Computed values

PBEsol predicts that Pd3Zn [Pmmm, no. 47] (same cell size and shape as Rh3Zn) has a mean magnitude of the group velocity on the Fermi surface of 3.452 10⁵ m/s, a ħω_p (directional average) of 5.702 eV and a direction-averaged ρλ of 8.564 10⁻¹⁶ Ω m². HSE03 predicts that ordered W0.5Mo0.5Pt [P4/mmm, no. 123] (same cell size and shape as WMoRh2) (remark: doubtful) has a mean magnitude of the group velocity on the Fermi surface of 4.892 10⁵ m/s.